## Ba2YInSe5 (No. 36), biaxial ε∥ = +0.5%, (001) plane
DFT-r2SCAN results
conduction-band effective mass: 0.25 m_0

## Mg2TiGeO6 (No. 146)
DFT-PBEsol results
conduction-band effective mass: 1.36 m_0

## rhombohedral aluminum trifluoride, pressure: 6 GPa
DFT-PBE results
conduction-band effective mass: 0.54 m_0

## SiGe2N4 (No. 11)
DFT-PBE results
conduction-band effective mass: 0.33 m_0

## TiSnS4 (P3m1), at 2 GPa
GLLB-SC results
conduction-band effective mass: 0.69 m_0

## NaAu3Se2 (P-3m1)
vdW-DF-cx results
conduction-band effective mass: 0.23 m_0

## MgSn3O4 (No. 38)
DFT (LDA) results
conduction-band effective mass: 0.31 m_0

## SnBiInTe4, sheet
DFT-PBEsol results
remark: doubtful: the gap is so narrow that the bands may be inverted
conduction-band effective mass: 0.24 m_0

## Li3Ag2F5 (No. 71), biaxial ε∥ = +1.6%, (001) plane
DFT-PBEsol results
conduction-band effective mass: 0.89 m_0

## ordered Ba0.5Ca0.5Mg2P2 (No. 10), biaxial ε∥ = +1%, (100) plane
DFT-r2SCAN results
conduction-band effective mass: 0.39 m_0

## MgZn6O7 (No. 12), +2.4% strain applied along the [010] axis
DFT-PBEsol results
conduction-band effective mass: 0.20 m_0

## BaSnHf2O6 (P4/mmm)
DFT-PBEsol results
remark: doubtful
conduction-band effective mass: 0.83 m_0

## phenacite-type germanium(IV) nitride, biaxial ε∥ = +0.5%, (0001) plane
DFT-PBEsol results
conduction-band effective mass: 0.24 m_0

## ordered Mg0.75Zn0.25O (No. 65), [010] axis strained by -2.4%, remaining dimensions unchanged
WC results
conduction-band effective mass: 0.30 m_0

## Ca2BiNbO6 (No. 25)
MS2 results
remark: doubtful
conduction-band effective mass: 2.37 m_0

## SrGeO2, atomically thin sheet
WC results
remark: doubtful: the pseudopotential, basis or grid may have caused an error
conduction-band effective mass: 2.62 m_0